α-AlF3(01-12) at its fivefold site, ligand transfer F* + SiBr4 → Br* + SiFBr3, which hands Br to a top Al atom (originally bonded to 5 F), 1.92 nm² cell by r2SCAN+rVV10 → zero-point correction to the activation barrier (from the adsorbed state) 0.00 eV, zero-point correction to the transition-state energy (relative to the separated reactants) 0.02 eV, zero-point correction to the adsorption energy before reaction 0.02 eV
In2O3 in the amorphous phase, In atom (bonded to 4 O; 3.39 Å from the defect) at an O vacancy holding two H (charge +2; as one H on metal and a hydroxyl; the missing O was bonded to 4 In; nearest metals In at 2.1 Å, In at 2.1 Å, In at 2.4 Å, In at 2.6 Å and In at 3.5 Å) by DFT-r2SCAN (remark: not checked against measurements; a learned potential made the glass; without the cell's charged background, about 0.2 eV higher per unit of positive charge; with the core hole its sign may differ) → initial-state In 1s binding-energy shift (relative to its element's mean in the defect-free film) 0.41 eV, initial-state In 1s binding-energy shift (relative to the same atom without the defect) 0.07 eV
4H-SiC (P63mc), Ge on Si's site next to Si on C's site, on the hexagonal site of Si and the quasi-cubic site of C, net spin 1 μB at charge +1 and 0 μB at charge 0 by DD-r2SCAN (remark: the same atoms are lower as another defect; such values missed their lab check) → relaxation energy (charge +1, from the geometry of charge 0) 0.30 eV, Huang Rhys factor (charge +1, from the geometry of charge 0) 4.5, effective phonon energy (charge +1, along the +1/0 configuration coordinate) 57 meV, relaxation energy (charge 0, from the geometry of charge +1) 0.36 eV, Huang Rhys factor (charge 0, from the geometry of charge +1) 4.9, effective phonon energy (charge 0, along the +1/0 configuration coordinate) 65 meV
reaction AlH(CH3)2* → AlH(CH3)* + CH3* on Al-terminated θ-CuAl2(001) precovered with 1.1 iPr-amd per nm², 1.83 nm² cell, iPr-amd: N,N'-diisopropylacetamidinate by RPBE//rev-vdW-DF2 (remark: this method puts whole depositions too far uphill) → reaction energy (each species adsorbed separately) -0.33 eV
monoclinic hafnium oxide, aluminum–copper complex (Al_{Hf}–Cu_{i}), charge -1, spin 1/2, about C1 symmetry, nucleus: Hf with 7 O at 2.07 to 2.26 Å and 1 Cu at 2.71 Å, 2.71 Å from the atom with the most spin by PBEsol on HSE06 geometries (remark: this charge is never the stable one) → net spin on the atom (in its Voronoi cell) 0.101 electrons
a 2-atom Zn cluster on bare wurtzite ZnO(10-10), lowest form found, unreacted with the surface by DFT-PBEsol (remark: the same calculation in r2SCAN+rVV10 missed its lab check) → binding energy per atom against isolated adatoms (positive if bound) -0.05 eV, energy to detach one atom as an isolated adatom -0.10 eV, energy per atom relative to the bulk metal 0.73 eV, binding energy per atom against free atoms (positive if bound) 0.86 eV
amorphous In-Ga oxide (In:Ga = 2:1), O atom (bonded to 2 In and 2 Ga at 1.89 to 2.31 Å), defect-free, quenched sample 6 by r2SCAN with semicore states (remark: such values missed their lab check; a learned potential made the glass) → quadrupole coupling C_Q of ¹⁷O 2.44 MHz
a Si vacancy with added 2 H near the interface of Si2N2O on Si(001), 3.5 Å into the Si from interface 1 by DFT-HSE06 (remark: one site in one model) → net spin moment (charge state -2) 0.00 μB
SiCl2N(CH3)2* dissociation into N(CH3)2* + SiCl2* on ScSi(010) with a mixed Sc/Si termination (c < a < b) by rev-vdW-DF2 (remark: further bonds break past the saddle) → N-Si distance in the transition state (breaking bond) 2.75 Å, magnitude of the transition state's imaginary frequency (rigid slab) 99 cm-1, net Bader charge on the adsorbate in the transition state -1.35 e, zero-point correction to the forward barrier -0.07 eV
GaP (F-43m) with a substitutional tin concentration of 1.5×10²¹ cm⁻³ (6.25% of the gallium sublattice), periodic charge-neutral doping, pristine r2SCAN lattice constants, SOC not included by TASK on r2SCAN geometries (remark: the same calculation in HSE06 missed its lab check) → calculated change in the band gap (undoped host with as many electrons in jellium) -0.051 eV
Zn at the coincidence-site interface formed by Ru(0001) and WC-structure TaN(0001) with N termination, area per solute 1.01 nm², supercell with 16:13 surface cells, rotation angle 13.9°, in-plane strains in TaN of 2.2% and 2.2% by RPBE (remark: the same calculation in r2SCAN missed its lab check; an idealized interface, with no sites tried inside the TaN; the fracture surfaces are metastable) → Rice-Wang change in the work of separation per solute atom (negative if embrittling) (solute on the Ru fracture surface) -0.30 eV
uncovered (0001) face of ruthenium, C atom (bonded to 3 H and C; one of 9 alike) of intact adsorbed Ta(NtBu)(NEt2)3, adsorbed at an areal density of 0.63/nm² by RPBE ΔSCF on r2SCAN+rVV10 geometries (remark: not checked against measurements; a charge-transfer final state, so the main line may lie higher) → core-level C 1s binding-energy shift (relative to C bonded to 3 H and C in gaseous Ta(NtBu)(NEt2)3, a mean over 9 such atoms, after adding the adsorbate-free surface's work function) 0.14 eV
Y-on-Hf substitutional defect near the amorphous HfO2/amorphous InGaZn4O7 heterointerface, 0.7 Å deep in the a-HfO2 layer measured from interface 1, bonded to 5 O by DFT-HSE06 (remark: one site in one model; involves a charge at which the stack's own anions bond to each other; this method missed its lab check) → effective correlation energy U (charge 0) -0.13 eV
InGaZnO4 in a low-density amorphous state at 5.53 g/cm³, O atom (neighbours Ga at 1.81 Å (which has 4 O), Zn at 1.88 Å (4 O), Zn at 1.95 Å (4 O)), defect-free, melt-quenched sample 6, broadened by 1 eV, energy scale aligned to the experimental peak of ZnO by r2SCAN with half a core hole (remark: not checked against measurements; a learned potential made the glass) → peak cross-section of the O K-edge absorption (the only peak) 1.22 Mb
a-In-Ga-O (cation ratio In:Ga = 3:1), O atom (bonded to 4 In at 2.12 to 2.25 Å), quenched, defect-free, sample ID 8 by r2SCAN with semicore states (remark: such values missed their lab check; a learned potential made the glass) → quadrupole coupling C_Q of ¹⁷O 3.06 MHz
Co(acac)2 adsorbed on Co/Si-terminated CoSi(100) precovered with 2.6 N(CH3)2 per nm², 1.56 nm² cell, acac: acetylacetonate by rev-vdW-DF2 → net Bader charge on the adsorbate -0.94 e, work function change on adsorption -0.23 eV, highest harmonic wavenumber of the adsorbate 3101 cm-1
La,P-codoped polar orthorhombic HfO2 (Pca2₁) with 3.12% La and 3.12% P on the cation sites, stress-free boundary conditions, one quasirandom Hf30LaPO64 simulation cell, whole-cell polarization switching that swaps polar and spacer layers by r2SCAN+rVV10 (remark: not checked against measurements) → energy of the reversed state relative to the start, with the dopants left in place 8.5 meV per formula unit, spontaneous polarization (half the charge switched along c) 46.5 μC/cm²
Rh(cyclo[C(CHCH3)CHCHCHCH])(cod) adsorbed on Rh(100), cod: 1,5-cyclooctadiene by rev-vdW-DF2 (remark: an adsorbate's ring lies on the surface, and has nearly left its metal; some starts fell apart, so it may be short-lived) → shortest bond from adsorbate Rh to surface Rh 2.67 Å, shortest bond from adsorbate C to surface Rh 2.10 Å, shortest bond from adsorbate H to surface Rh 1.89 Å, longest Rh-C bond length within the adsorbate 2.22 Å, longest C-C bond length within the adsorbate 1.54 Å, C-H bond length within the adsorbate 1.17 Å
amorphous mixed oxide of indium, gallium and zinc in the atomic proportions 1:3:2, Ga atom (bonded to 5 O; to 4 O without the defect; 3.80 Å from the defect) at an O vacancy with one H 3.6 Å away (charge -1; as H on metal; the missing O was bonded to 1 Ga and 3 Zn; the metals nearest to the vacant site are Zn at 1.2 Å, Ga at 1.6 Å, Zn at 2.4 Å, Ga at 3.0 Å and Ga at 3.5 Å) by HSE06 on r2SCAN geometries (remark: such values missed their lab check; a learned potential made the glass; metals trap two of the electrons, and in HSE06 such forms are almost never as stable as charge +1) → quadrupole coupling C_Q of ⁷¹Ga -23.6 MHz
sphalerite-type ZnS(110) with a 2:1 mix of molecular and dissociated (SH + H) H2S, totaling one molecule per surface Zn, band of the Si-S stretch of SH bonded to Si and Zn (one mode per cell) at the reacting site after the step S-H* + SiMe3(NMe2) → S-SiMe3* + HNMe2, slab model with a cell area of 1.2 nm² by rev-vdW-DF2 (remark: not checked against measurements; the product may have lower forms) → infrared intensity (per cell, field normal to the surface) 14 km/mol
aluminum arsenide (AlAs), chromium replacing aluminum (Cr_{Al}), 1 × 10^20 defects per cm^3, each with charge -1 and 4 unpaired electrons, no phonon scattering by free carriers by r2SCAN + T-matrix and Boltzmann transport (remark: this method missed its lab check on dopants that give free carriers; the defect's scattering is probably a little low; leaves out scattering by the defect's spin or reorientation) → lattice thermal conductivity at 300 K (with only the defect's force-constant change) 23.2 W/(m K)
thermal atomic layer deposition of Mo on Mo(111) from MoF6 and SiH4, with MoF6 dosed first, doses: 10 Pa for 2 s then 100 Pa for 10 s, with 5 s purges by a mean-field microkinetic model on RPBE//rev-vdW-DF2 (worse than guessing on published processes) (remark: this model missed its lab check; some by-products' volatility is assumed; saturation is unsure, as dense layers rebuild the surface) → lowest temperature of the ALD window (scanned from 50 to 400 °C) 225 °C, highest temperature of the ALD window (scanned from 50 to 400 °C) 225 °C
Ga2O3 bulk (C2/m), etch reaction 1/2 Ga2O3(s) + 3 HCl(g) + 2 NMe3(g) → GaCl3(NMe3)2(g) + 1.5 H2O(g) by ωB97M-V//r2SCAN+rVV10 (remark: only r2SCAN+rVV10 has a lab check's verdict) → overall reaction energy per atom removed -2.39 eV
adsorbate-free ZrN(100), ordered monolayer of the carboxylic acid C19H38O2 (R-COOH → RCOO* + ½ H2, R = octadecyl), packing density 4.77 molecules/nm², 1 per supercell by rev-vdW-DF2 (remark: this kind of calculation missed its lab check) → monolayer thickness (from the uncoated surface's top atom to the molecules', not counting H) 22.8 Å